| Crystal | Space group | Case | Functional | Remark | Result |
|---|---|---|---|---|---|
| orthorhombic SSe | P2₁2₁2₁ | Te-for-Se substitution (site 2 of 2), substitution level 1/16 | r²SCAN+D3(BJ) | - | ΔE_sub 0.08 eV |
| IrAgBi2O8 | P2/m | Te substituting for Bi, 1 in 4 | OFR2 | - | N(E) within ~0.4 eV of EF 0.430 states/eV per atom |
| rhombohedral La₄O₁₂Ti₃ | R3̄ | Ga-for-Ti substitution (site 2 of 2), substitution level 1/6 | r2SCAN meta-GGA | - | lattice parameter along the a axis 5.572 Å; unit-cell edge length c 26.08 Å; doped-site bond distance d_avg, averaged over the 6 nearest neighbours 1.994 Å; volumetric strain based on volume per atom -0.142 % |
| hexagonal CuKTe | P6̄m2 | (112̄0) surface plane, d_slab = 6.6 Å | r2SCAN meta-GGA | - | conduction band minimum below the vacuum level 2.18 eV |
| HfTiMoCo | F-43m | (110) surface, 8.8 Å film | HSE06 hybrid DFT | doubtful: it includes the strain energy of another functional's geometry | surface energy 2.55 J m⁻² |
| orthorhombic Co₂HfZnZr | Imm2 | - | r2SCAN meta-GGA | - | crystallographic density Dx 9.788 g/cm^3; avg. NN distance rNN 2.454 Å; mean interatomic distance between hafnium and its 15 nearest neighbouring atoms 2.974 Å; mean interatomic distance between zirconium and its 15 nearest neighbouring atoms 2.975 Å |
| monoclinic Ag₂Ga₂Mg₂Zr | C2/m | - | r2SCAN meta-GGA | - | N(E) within ~0.4 eV of EF 0.415 states/eV per atom |
| hexagonal ordered Zr₀.₅Ti₀.₅B₂ | P6/mmm | - | HSE06 hybrid DFT | - | N(E) within ~0.2 eV of EF 0.108 states/eV per atom |
| In2Sb4TeSe7 | Pm | - | DFT-LDA | - | calculated VBM–CBM gap 0.00 eV |
| Pt12GaSn3 | P4/mmm | Au substituting for Pt (site 2 of 5), 1 in 24 | rev-vdW-DF2 | - | N(E) within ~0.4 eV of EF 0.351 states/eV per atom |
| trigonal N₃Sc₂Zr | P3̄m1 | (101̄0) surface plane, d_slab = 13.8 Å | DFT (PBEsol) | - | N(E) within ~0.2 eV of EF 0.230 states/eV per atom |
| rhombohedral As₇Ga₄In₃ | R3 | neutral In monovacancy, 28-atom simulation cell, with respect to the elemental phases | HSE06 hybrid DFT | doubtful: it includes the strain energy of another functional's geometry | formation enthalpy 4.31 eV |
| orthorhombic Al₂CoY | Cmcm | (001) surface plane, d_slab = 3.5 Å | WC | doubtful | N(E) within ~0.2 eV of EF 0.982 states/eV per atom |
| PtPdSi | Pnma | Ni substituting for Pd, 1 in 8 | PET-OMat-S (machine-learned potential) | - | ΔE_sub 0.69 eV |
| InSb | P3m1 | Ir substituting for In, 1 in 18 | MACE-MPA-0 (machine-learned potential) | - | ΔE_sub 1.00 eV |
| CoNi2Al2 | I4/mmm | (001) surface, 7.2 Å film | HISS | - | N(E) within ~0.2 eV of EF 0.370 states/eV per atom |